Simulation summary

ωB97M-V//r²SCAN+rVV10 predicts that the reaction O-Mn(C5H5)* + N2H4 → O-Mn(NHNH2)* + CpH (co-reactant's ligand exchange; following O-H* + MnCp2 → O-Mn(C5H5)* + CpH; the grafted Mn is bonded to one O and one OH of the surface) on α-cristobalite SiO2(101) with 4.9 single silanols per nm² (1.63 nm² cell) (remark: r2SCAN+rVV10 missed its lab check on barriers; other bonds change too; the reference surface isn't in its lowest form) has a reverse barrier (from the adsorbed products) of 0.75 eV and an overall barrier (largest rise from any state to a later one, desorption included) of 1.51 eV.